Calculated properties

Mo4SeTe7 in P3m1 (-3.6% biaxial strain in the (0001) plane) was studied in GLLB-SC, where its effective mass of electrons equals 0.48 m0.
Within HSE06, C₆H₁₂N₂S₄Sn in C2/c, no. 15 is found to have an effective mass of electrons of 2.15 m0.
Within r²SCAN+D3(BJ), Al6Se5S in P3m1 is found to have an effective mass of electrons of 0.49 m0.
InGaS3 in Cmc21 (+1.2% biaxial strain in the (010) plane) was studied in PBEsol+D3, where its effective mass of electrons equals 0.19 m0.
Within MVS, C₁₁H₂₄Cl₆Ga₂Te₂ in P-1, no. 2 (at p = 1 GPa) (remark: doubtful) is found to have an effective mass of electrons of 3.04 m0.
C₄CaO₄ in I4₁/amd, no. 141 (+1.6% [100] uniaxial strain) was studied in LAK, where its effective mass of electrons equals 2.07 m0.
Within HSE06, HgNaPS₄ in I-4, no. 82 is found to have an effective mass of electrons of 0.46 m0.
C₆H₅NS₃ in P2₁/m, no. 11 (at p = 1 GPa) was studied in HSE06+D3(BJ), where its effective mass of electrons equals 1.57 m0.
Within rSCAN, C₂H₁₀N₂OSe₃W in P2₁/c, no. 14 is found to have an effective mass of electrons of 2.44 m0.
Within LDA, Cl₆SnTl₂ in Fm-3m, no. 225 is found to have an effective mass of electrons of 0.34 m0.
BiLaRb₂S₄ in P2/m, no. 10 (at p = 1 GPa) was studied in PBEsol, where its effective mass of electrons equals 0.39 m0.
Within r²SCAN+D3(BJ), CO2 in Pa-3 (at 1.5 GPa) is found to have an effective mass of electrons of 0.72 m0.
Within PBEsol, Ag2BiGaS4 in I-42m is found to have an effective mass of electrons of 0.60 m0.
h-O₃W in P6/mmm, no. 191 was studied in PBEsol, where its effective mass of electrons equals 0.25 m0. Measurements on O3W (P21/c) find an electron mass of 0.9 m_e (298 K, approximate value).
Within HSE06+D3, Br₆C₆ in P2₁/c, no. 14 (+1.5% (100) biaxial strain) is found to have an effective mass of electrons of 0.60 m0.
Within r²SCAN, BaIn₂O₆Sn in R-3, no. 148 is found to have an effective mass of electrons of 0.35 m0.
Within r²SCAN, K₃P₂RbZn in R3m, no. 160 is found to have an effective mass of electrons of 0.30 m0.
Ag₃F₇Ge in R3m, no. 160 (+3% [11-20] uniaxial strain) was studied in r²SCAN, where its effective mass of electrons equals 0.47 m0.
CdHg₂S₅Zn₂ in R3m, no. 160 (at p = 2 GPa) was studied in r²SCAN, where its effective mass of electrons equals 0.12 m0.
H₂OSe in Pca2₁, no. 29 (at p = 3 GPa) was studied in HSE06+D3, where its effective mass of electrons equals 0.39 m0.
F₃PS in Pmn2₁, no. 31 (at p = 8 GPa) was studied in HSE06+D3, where its effective mass of electrons equals 0.63 m0.
Within r²SCAN, LiO₆ScSn₂ in R3, no. 146 is found to have an effective mass of electrons of 0.42 m0.
HfZrPdS6 in P1 (+1% biaxial strain in the (010) plane) was studied in HLE16 (remark: doubtful), where its effective mass of electrons equals 0.63 m0.
CsBrF2 in R-3m was studied in SOGGA, where its effective mass of electrons equals 1.16 m0.
Within HISS, C2H3N5O2 in P212121 (remark: doubtful) is found to have an effective mass of electrons of 6.76 m0.
Within LDA, GaHg₂NaS₄ in I-42m, no. 121 (+2.25% (001) biaxial strain) is found to have an effective mass of electrons of 0.11 m0.
Within MN15-L, Mg2Ge2P3As in C2 is found to have an effective mass of electrons of 0.35 m0.
BeHg₃S₄ in P-43m, no. 215 (+2.4% (001) biaxial strain) was studied in HSE06, where its effective mass of electrons equals 0.14 m0.
Within AM05, Ag₄GeS₆Si in P1, no. 1 is found to have an effective mass of electrons of 0.17 m0.
Cd₃STe₃Zn in R3m, no. 160 was studied in EV93, where its effective mass of electrons equals 0.14 m0.
Within r²SCAN+D3(BJ), C₂Cl₄N₃P in Cmcm, no. 63 (at p = 1.5 GPa) (remark: doubtful) is found to have an effective mass of electrons of 3.25 m0.
Within PBEsol, brownmillerite In₂O₅Sr₂ in Ima2, no. 46 (uniaxial ε_[010] = -1.5%, ε⊥ = 0) is found to have an effective mass of electrons of 0.31 m0.